DFT results

1. Ba2N2Te (C2/c): r2SCAN+rVV10 shifted to the HSE06 gap refractive index extrapolated to infinite wavelength 2.61, optical permittivity ε_opt 6.83, index of refraction n for 589 nm light 2.59, birefringence Δn at long wavelengths 0.585, birefringence at a wavelength of 589 nm 0.767, absorption threshold for vertical transitions at α = 1 μm⁻¹ 1.41 eV
2. MoLiCsBr6 (C2): r2SCAN+U+rVV10 shifted to the HSE06 gap refractive index extrapolated to infinite wavelength 1.97, optical permittivity ε_opt 3.90, index of refraction n for 589 nm light 2.02, birefringence Δn at long wavelengths 0.140, birefringence at a wavelength of 589 nm 0.296, absorption threshold for vertical transitions at α = 1 μm⁻¹ 1.42 eV
3. TiMnSm2O6 (P21/c): r2SCAN+U shifted to the HSE06 gap refractive index extrapolated to infinite wavelength 2.16, optical permittivity ε_opt 4.68, index of refraction n for 589 nm light 2.24, birefringence Δn at long wavelengths 0.048, birefringence at a wavelength of 589 nm 0.054, reciprocal dispersive power 18
4. ZrUPbO6 (P-31c): r2SCAN shifted to the HSE06 gap refractive index extrapolated to infinite wavelength 2.13, optical permittivity ε_opt 4.53, index of refraction n for 589 nm light 2.20, birefringence Δn at long wavelengths 0.145, birefringence at a wavelength of 589 nm 0.153, reciprocal dispersive power 21
5. C20H14ClNO3 (P-1): r2SCAN+rVV10 shifted to the HSE06 gap refractive index extrapolated to infinite wavelength 1.88, optical permittivity ε_opt 3.55, index of refraction n for 589 nm light 1.98, birefringence Δn at long wavelengths 0.449, birefringence at a wavelength of 589 nm 0.562, reciprocal dispersive power 11
6. MgZnS2 (I-42d): r2SCAN shifted to the HSE06 gap refractive index extrapolated to infinite wavelength 2.12, optical permittivity ε_opt 4.49, index of refraction n for 589 nm light 2.19, birefringence Δn at long wavelengths 0.007, birefringence at a wavelength of 589 nm 0.008, reciprocal dispersive power 22
7. C3H3KN10O2 (P-1): r2SCAN+rVV10 shifted to the HSE06 gap refractive index extrapolated to infinite wavelength 1.79, optical permittivity ε_opt 3.22, index of refraction n for 589 nm light 1.84, birefringence Δn at long wavelengths 0.615, birefringence at a wavelength of 589 nm 0.683, reciprocal dispersive power 22
8. C15H11F3N2O2Pd (Cc): r2SCAN+rVV10 shifted to the HSE06 gap refractive index extrapolated to infinite wavelength 1.81, optical permittivity ε_opt 3.29, index of refraction n for 589 nm light 1.88, birefringence Δn at long wavelengths 0.111, birefringence at a wavelength of 589 nm 0.107, reciprocal dispersive power 15
9. KEuS2O8 (P-1): r2SCAN shifted to the HSE06 gap refractive index extrapolated to infinite wavelength 1.69, optical permittivity ε_opt 2.86, index of refraction n for 589 nm light 1.77, birefringence Δn at long wavelengths 0.082, birefringence at a wavelength of 589 nm 0.123, reciprocal dispersive power 6.3
10. BeTlNaF4 (P21/m): r2SCAN+rVV10 shifted to the HSE06 gap refractive index extrapolated to infinite wavelength 1.62, optical permittivity ε_opt 2.62, index of refraction n for 589 nm light 1.64, birefringence Δn at long wavelengths 0.035, birefringence at a wavelength of 589 nm 0.042, reciprocal dispersive power 37
11. Zn3LaAs3 (P63/mmc): r2SCAN shifted to the HSE06 gap refractive index extrapolated to infinite wavelength 3.50, optical permittivity ε_opt 12.3, index of refraction n for 589 nm light 4.49, birefringence Δn at long wavelengths 0.024, birefringence at a wavelength of 589 nm 0.485, absorption threshold for vertical transitions at α = 1 μm⁻¹ 1.45 eV
12. HfGaCuSe3 (Cmcm): r2SCAN shifted to the HSE06 gap refractive index extrapolated to infinite wavelength 3.35, optical permittivity ε_opt 11.2, index of refraction n for 589 nm light 3.84, birefringence Δn at long wavelengths 0.237, birefringence at a wavelength of 589 nm 0.495, absorption threshold for vertical transitions at α = 1 μm⁻¹ 1.33 eV